{"compound": "Al₃CuP₂Se₂", "space_group": "P4̄m2, #115", "system": "selenium-on-phosphorus antisite", "method": "r²SCAN with HSE06 band edges", "transition level above valence band (+1/0) [eV]": 1.83, "transition level below conduction band (+1/0) [eV]": 0.08}
{"compound": "GaAs", "system": "copper on the gallium site paired with nitrogen on the arsenic site", "method": "HSE06", "remark": "shallow levels aren't counted", "highest stable charge [e]": 0, "lowest stable charge [e]": -2}
{"compound": "Ga2Te3", "space_group": "Cc", "system": "I on Te's site, site 4a at 0.13 0.42 0.36", "method": "r²SCAN+rVV10 with HSE06 band edges", "unpaired electrons (charge +1)": 0.00, "unpaired electrons (charge 0)": 1, "unpaired electrons (charge -1)": 0.00}
{"compound": "GaN", "system": "aluminum on the gallium site paired with scandium on the gallium site", "method": "HSE06", "remark": "shallow levels aren't counted", "only stable charge [e]": 0}